Computed values

Q: What does r2SCAN+rVV10 give for tetragonal ScU₂Sb₃As₂ (#139)?
A: The density is 8.69 g/cm³, the energy above competing phases is 41 meV/atom, the cohesive energy is 4.69 eV/atom and the states at Fermi level is 0.28 per eV per atom.

Task: estimate the DFT (r2SCAN) result for monoclinic LiAsO₂ (lithium metaarsenite) (#13).
Answer: density 3.57 g/cm³, energy above competing phases 32 meV/atom and cohesive energy 4.24 eV/atom

Q: What does DFT (r2SCAN) give for orthorhombic CoGdO₃ (#62)?
A: The density is 8.33 g/cm³, the energy above competing phases is -22 meV/atom and the cohesive energy is 6.00 eV/atom.
Experimentally, CoGdO3 (Pnma) has a density of 8.397 g/cm³ (perovskite, from unit-cell volume).

Q: What does DFT (r2SCAN) give for rhombohedral Cd₃N₂ (cadmium nitride) (#167)?
A: The density is 7.78 g/cm³, the cohesive energy is 2.12 eV/atom and the states at Fermi level is 0.037 per eV per atom.
Experiment gives Cd3N2 (Ia-3) a density of 7.67 g/cm³.

Task: estimate the DFT (r2SCAN) result for cubic V₁₆Ta₅Hf₃ (#215).
Answer: density 10.15 g/cm³, energy above competing phases 42 meV/atom, cohesive energy 5.61 eV/atom and states at Fermi level 1.61 per eV per atom

Task: estimate the DFT (r2SCAN) result for orthorhombic MnLiSiO₄ (#74).
Answer: density 3.91 g/cm³, energy above competing phases 88 meV/atom and cohesive energy 5.46 eV/atom

Q: What does r2SCAN+rVV10 give for orthorhombic Cr₂Se₂BrCl (#25)?
A: The density is 4.64 g/cm³, the energy above competing phases is 17 meV/atom and the cohesive energy is 3.67 eV/atom.

Task: estimate the r2SCAN+rVV10 result for monoclinic Y₂BrCl₅ (#11).
Answer: density 3.72 g/cm³, energy above competing phases 33 meV/atom and cohesive energy 4.66 eV/atom